[DFT (PBEsol)] MoPt in No. 187: average DOS within approximately ±0.2 eV of the Fermi level = 0.751 states/eV per atom, avg. Fermi velocity v_F = 5.702 10⁵ m/s
[DFT (PBEsol)] Ru7Rh3 in No. 187, shear strain of +3% between the [1-100] and [0001] directions: average DOS within approximately ±0.2 eV of the Fermi level = 0.974 states/eV per atom, ΔE vs. the undeformed cell = 5.313 meV per atom, shear stress τ = 4.189 GPa